CeCr(BO₃)₂ (space group R3̄)
functional: r²SCAN+U
mean on site force constant (Ce): 161 N/m
mean on site force constant (Cr): 372 N/m
mean on site force constant (B): 613 N/m
mean on site force constant (O): 329 N/m

Lu₅Ru₂O₁₂ (space group C2/m)
functional: DFT-r2SCAN
mean on site force constant (Lu): 229 N/m
mean on site force constant (Ru): 604 N/m
mean on site force constant (O): 204 N/m

RbAg3Se2 (space group C2/m)
functional: DFT-r2SCAN
mean on site force constant (Rb): 24 N/m
mean on site force constant (Ag): 48 N/m
mean on site force constant (Se): 76 N/m

argyrodite Li₆O(PO₄)Br
functional: DFT-r2SCAN
mean on site force constant (Li): 71 N/m
mean on site force constant (P): 1030 N/m
mean on site force constant (O): 299 N/m
mean on site force constant (Br): 47 N/m

U₂(C₂O₄)F₆·2H₂O (space group C2/c)
functional: r²SCAN+U
mean on site force constant (U): 338 N/m
mean on site force constant (H): 272 N/m
mean on site force constant (C): 881 N/m
mean on site force constant (O): 483 N/m
mean on site force constant (F): 93 N/m

Ag₂ScAlO₄ (space group P3̄m1)
functional: DFT-r2SCAN
mean on site force constant (Ag): 137 N/m
mean on site force constant (Sc): 313 N/m
mean on site force constant (Al): 223 N/m
mean on site force constant (O): 215 N/m

orthoferrite TmFeO₃
functional: r²SCAN+U
mean on site force constant (Tm): 230 N/m
mean on site force constant (Fe): 261 N/m
mean on site force constant (O): 188 N/m

rubidium hexafluoronickelate(IV) (space group Fm3̄m)
functional: r²SCAN+U
mean on site force constant (Rb): 38 N/m
mean on site force constant (Ni): 779 N/m
mean on site force constant (F): 147 N/m

magnesium metaniobate (space group P2₁/c)
functional: DFT-r2SCAN
mean on site force constant (Mg): 183 N/m
mean on site force constant (Nb): 492 N/m
mean on site force constant (O): 226 N/m

C₆H₄Cl₂N₂NiO (space group P2/c)
functional: r²SCAN+rVV10
mean on site force constant (Ni): 142 N/m
mean on site force constant (C): 804 N/m
mean on site force constant (O): 460 N/m
mean on site force constant (N): 566 N/m
mean on site force constant (H): 231 N/m
mean on site force constant (Cl): 78 N/m

double perovskite LiLa₂RuO₆
functional: DFT-r2SCAN
mean on site force constant (Li): 50 N/m
mean on site force constant (La): 168 N/m
mean on site force constant (Ru): 580 N/m
mean on site force constant (O): 170 N/m

Mg₃Ni₂₀P₆ (space group Fm3̄m)
functional: DFT-r2SCAN
mean on site force constant (Mg): 85 N/m
mean on site force constant (Ni): 153 N/m
mean on site force constant (P): 278 N/m

C15 Laves phase BaPd₂ (space group Fd3̄m)
functional: DFT-r2SCAN
mean on site force constant (Ba): 69 N/m
mean on site force constant (Pd): 80 N/m

tetragonal bismuth(III) oxychloride
functional: r²SCAN+rVV10
mean on site force constant (Bi): 160 N/m
mean on site force constant (O): 151 N/m
mean on site force constant (Cl): 53 N/m

heidornite (Na₂Ca₃B₅O₈(SO₄)₂(OH)₂Cl)
functional: DFT-r2SCAN
mean on site force constant (O): 407 N/m

U(PO₄)Cl (space group Cmcm)
functional: r²SCAN+U
mean on site force constant (U): 285 N/m
mean on site force constant (P): 971 N/m
mean on site force constant (O): 320 N/m
mean on site force constant (Cl): 63 N/m

ZrGeSeS₃ (space group Cmc2₁)
functional: r²SCAN+rVV10
mean on site force constant (Zr): 243 N/m
mean on site force constant (Ge): 162 N/m
mean on site force constant (Se): 127 N/m
mean on site force constant (S): 147 N/m

MgCdS2 (space group R3m)
functional: DFT-r2SCAN
mean on site force constant (Mg): 106 N/m
mean on site force constant (Cd): 101 N/m
mean on site force constant (S): 126 N/m

P₂Se (space group P2₁/m)
functional: r²SCAN+rVV10
mean on site force constant (P): 175 N/m
mean on site force constant (Se): 121 N/m

PbAl(OH)₂F₃ (space group P1̄)
functional: r²SCAN+rVV10
mean on site force constant (Pb): 111 N/m
mean on site force constant (Al): 369 N/m
mean on site force constant (O): 416 N/m
mean on site force constant (H): 260 N/m
mean on site force constant (F): 120 N/m

YScSe₃ (space group Pnma)
functional: DFT-r2SCAN
mean on site force constant (Y): 95 N/m
mean on site force constant (Sc): 123 N/m
mean on site force constant (Se): 102 N/m

AlAsTe (space group Pca2₁)
functional: DFT-r2SCAN
mean on site force constant (Al): 96 N/m
mean on site force constant (As): 149 N/m
mean on site force constant (Te): 116 N/m

AgScSnS4 (space group Imma)
functional: DFT-r2SCAN
mean on site force constant (Ag): 53 N/m
mean on site force constant (Sc): 122 N/m
mean on site force constant (Sn): 155 N/m
mean on site force constant (S): 122 N/m

Cu₂ScCrO₄ (space group P3̄m1)
functional: r²SCAN+U
mean on site force constant (Cu): 171 N/m
mean on site force constant (Sc): 283 N/m
mean on site force constant (Cr): 316 N/m
mean on site force constant (O): 239 N/m